Simulation summary

Calculations on a Mg$_{Si}$-Va$_{O}$ pair in α-quartz silica in P3$_2$21, No. 154 with PBE0 yield a binding energy (positive if they attract) (Mg_Si(-1) + v_O(+2) → Mg_Si–v_O(+1)) of 4.18 eV, a binding energy (positive if they attract) (Mg_Si(-1) + v_O(0) → Mg_Si–v_O(-1)) of 2.83 eV and a binding energy (positive if they attract) (Mg_Si(-2) + v_O(0) → Mg_Si–v_O(-2)) of 0.57 eV.

Calculations on C on As's site next to a vacancy of Al in zinc-blende AlAs in F-43m with HSE06 hybrid DFT (remark: C_As–v_Al(0) can rearrange into a lower defect; C_As–v_Al can rearrange into a lower defect; v_Al(+1) can rearrange into a lower defect; v_Al can rearrange into a lower defect) yield a binding energy (positive if they attract) (Fermi level at the valence band's top) of 0.03 eV.

Calculations on S on N's site next to a vacancy of N in wurtzite AlN in P63mc with PBE0 yield a binding energy (positive if they attract) (S_N(+1) + v_N(+2) → S_N–v_N(+3)) of -0.85 eV, a binding energy (positive if they attract) (S_N(+1) + v_N(+1) → S_N–v_N(+2)) of -0.35 eV, a binding energy (positive if they attract) (S_N(+1) + v_N(0) → S_N–v_N(+1)) of 0.49 eV, a binding energy (positive if they attract) (S_N(+1) + v_N(-1) → S_N–v_N(0)) of 1.22 eV, a binding energy (positive if they attract) (S_N(0) + v_N(-1) → S_N–v_N(-1)) of 1.67 eV and a binding energy (positive if they attract) (S_N(0) + v_N(-2) → S_N–v_N(-2)) of 1.69 eV.

With HSE06 hybrid DFT, we obtain for a B$_{Si}$-H$_{i}$ pair in sinoite (disilicon dinitride oxide) (remark: B_Si–H_i(-2) is lower with its parts further apart) a binding energy (positive if they attract) (B_Si(-1) + H_i(-1) → B_Si–H_i(-2)) of -0.68 eV.